Computed values

r²SCAN run on amorphous InGaZnO4, O atom (bonded to 3 In and 1 Zn; 2.75 Å from the defect) at an O vacancy (charge +2; the missing O was bonded to 3 In and 1 Zn; nearest metals Zn at 1.7 Å, In at 2.2 Å, In at 2.3 Å, Ga at 3.1 Å and Ga at 3.3 Å) (remark: not checked against measurements; a learned potential made the glass; includes a lasting rearrangement of the glass; without the cell's charged background, about 0.2 eV higher per unit of positive charge; with the core hole its sign may differ) finished: initial-state O 1s binding energy relative to the average for oxygen in the defect-free film = 0.08 eV, change in the atom's initial-state O 1s binding energy on introducing the defect = -0.04 eV